compound & system & functional & remark & ionisation energy [eV] \\
\hline
MoSe2 & sheet, +1.2% uniaxial strain in its plane, at right angles to a shortest lattice vector & rSCAN & - & 5.63 \\
MoS$_2$ & sheet, uniaxial ΔL/L$_0$ = -0.8% along the in-plane direction orthogonal to a shortest lattice vector & LDA & - & 6.02 \\
TiPt$_2$S$_2$Se$_4$ & sheet, +1% uniaxial strain along the shortest lattice vector & GGA-PBE & doubtful & 5.58 \\
Hf$_2$ZrS$_4$Se$_2$ & sheet & GGA-PBEsol & - & 5.95 \\
BaSn$_3$O$_4$ & sheet, lattice parameters set to PbSn$_3$O$_4$ values & r2SCAN+D3(BJ) & doubtful & 5.81 \\
CuAlTe$_2$ & sheet, uniaxial ΔL/L$_0$ = +6% along the in-plane direction orthogonal to a shortest lattice vector & PW91 & - & 4.55 \\
LuTaS$_2$Se$_2$ & sheet, both in-plane lattice constants changed by +1% & RPBE & doubtful & 5.72 \\
SnO & sheet & GGA-PBE & - & 5.36 \\